| Compound | Space group | Case | Functional | Result |
|---|---|---|---|---|
| cubic AsB | - | substitutional Co on the B site | DD-RSH-CAM | shortest Co–As bond length, q = 0 2.26 Å; distance of the Co atom from the lattice site, charge 0 0.00 Å; shortest Co–As bond length, q = -1 2.25 Å; distance of the Co atom from the lattice site, charge -1 0.01 Å |
| cubic ordered In0.75Al0.25As | P-43m, #215 | substitutional Co on the Al site, atomically ordered alloy | r2SCAN+rVV10 | shortest Co–As bond length, q = -1 2.41 Å; distance of the Co atom from the lattice site, charge -1 0.00 Å |